Calculated properties

K4Sn3Se8 (Ccce) was studied in r2SCAN+rVV10, where its formation energy equals -0.94 eV per atom.

Within DFT (r2SCAN), SrAu₁₀In (Pmmm) is found to have a formation energy of -0.25 eV per atom.

Rb₃Ag₂PuCl₉ (C2/m) was studied in r2SCAN+rVV10, where its formation energy equals -1.84 eV per atom.

Within DFT (r2SCAN), YAg₂Zn₂ (C2/m) is found to have a formation energy of -0.24 eV per atom.

C₂₂H₂₄N₄O₈ (P1̄) was studied in r2SCAN+rVV10, where its formation energy equals -0.37 eV per atom.

CoNi₁₄In (Amm2) was studied in DFT (r2SCAN), where its formation energy equals 0.06 eV per atom.

Yb₂SiS₄ (P2₁/m) was studied in DFT (r2SCAN), where its formation energy equals -1.67 eV per atom.

Within DFT (r2SCAN), TiIrP (Pnma) is found to have a formation energy of -1.13 eV per atom.

Li₂Sc₂USe₆ (C2/m) was studied in DFT (r2SCAN), where its formation energy equals -1.74 eV per atom.

CoNb₃Te₆ (P6₃22) was studied in DFT (r2SCAN), where its formation energy equals -0.45 eV per atom.

Measurements on S (monoclinic, P21/c) find a formation enthalpy of 0.3 kJ/mol, or 0.00311 eV/atom (relative to orthorhombic S). sulfur (S) (C2) was studied in r2SCAN+rVV10, where its formation energy equals 0.01 eV per atom.

Zr₅Ga₂Sb₂ (Cmce) was studied in DFT (r2SCAN), where its formation energy equals -0.79 eV per atom.

Sr₆MgIn (I4/mmm) was studied in DFT (r2SCAN), where its formation energy equals -0.15 eV per atom.

Within DFT (r2SCAN), Ba₂CrH₆ (Fm3̄m) is found to have a formation energy of -0.48 eV per atom.

Within r2SCAN+rVV10, C₈H₈Cl₂Pt (P2₁/c) is found to have a formation energy of -0.06 eV per atom.

Within DFT (r2SCAN), Sc₃Zr₂Ag (P4/mmm) is found to have a formation energy of -0.06 eV per atom.

Within r2SCAN+U+rVV10, BeFe₂Br₈ (P1) is found to have a formation energy of -0.73 eV per atom.

Within DFT (r2SCAN), Y₄NiZn₃ (P4/mmm) is found to have a formation energy of -0.37 eV per atom.

CePaSe₂ (R3̄m) was studied in DFT (r2SCAN), where its formation energy equals -1.73 eV per atom.

Y2Pd12Ga7 (P-3) was studied in DFT (r2SCAN), where its formation energy equals -0.74 eV per atom.

Within r2SCAN+rVV10, Y₃Te₄ (Pbam) is found to have a formation energy of -1.66 eV per atom.

CeTcMnSi₂ (I4̄m2) was studied in DFT (r2SCAN), where its formation energy equals -0.67 eV per atom.

Within DFT (r2SCAN), Cs₃Te₂OF₁₀ (I4/mmm) is found to have a formation energy of -2.43 eV per atom.

CaThH₄ (P4/mmm) was studied in DFT (r2SCAN), where its formation energy equals -0.62 eV per atom.

K2ZrW3O12 (R-3m) was studied in DFT (r2SCAN), where its formation energy equals -2.56 eV per atom.

ordered ZnGa₂.₂₅Al₂.₇₅ (Cmmm) was studied in DFT (r2SCAN), where its formation energy equals 0.11 eV per atom.

Hf₃ZrBN₃ (Pm3̄m) was studied in DFT (r2SCAN), where its formation energy equals -1.68 eV per atom.

Within DFT (r2SCAN), GaGeV₈S₁₆ (P4̄m2) is found to have a formation energy of -1.09 eV per atom.

Pd3Cu2Ag (P4/mmm) was studied in DFT (r2SCAN), where its formation energy equals -0.09 eV per atom.

Within r2SCAN+rVV10, RbNiNpSe₃ (P2₁/m) is found to have a formation energy of -1.29 eV per atom.

AuSbSe (Pc) was studied in r2SCAN+rVV10, where its formation energy equals -0.12 eV per atom.

Within DFT (r2SCAN), MoCrNiRu (Pmmm) is found to have a formation energy of 0.07 eV per atom.